Q: What does r2SCAN meta-GGA give for copper(II) orthovanadate (space group P2$_1$/c)?
A: The max. AM spin splitting is 0.16 eV, the average AM spin splitting is 0.023 eV and the stabilization energy of the best altermagnetic state over the best non-altermagnetic state is 0.1 meV per magnetic atom.